Computed values

compound, space group, system, method, result
GaN (gallium mononitride), P6₃mc, "Cd replacing Ga at an edge-type threading dislocation with an a-type Burgers vector, Burgers vector 1/3⟨11-20⟩, line along [0001], glide plane (1-100), core structure: 5/7 ring, one defect per 10.4 Å of line", r²SCAN, "d_NN(Cd) at the dislocation core, q = 0 2.26 Å; Löwdin charge on Cd at the dislocation core in charge state 0 1.50 e; distance of the lowest-energy site from the dislocation core centre, charge state 0 3.7 Å; excess Voronoi volume of its most stable site in the clean dislocation core, for charge state 0 14.3 %"
GaAs (gallium monoarsenide), F4̄3m, "Cd_Ga at the Ga core of the 90° Shockley partial dislocation, Burgers vector 1/6⟨112⟩, line along ⟨110⟩, glide plane (111), core structure: glide set, with the double-period reconstruction, one defect per 16.0 Å of line", r²SCAN, "d_NN(Cd), bulk, q = -1 2.58 Å; Lowdin charge of Cd, bulk defect in charge state -1 1.29 e"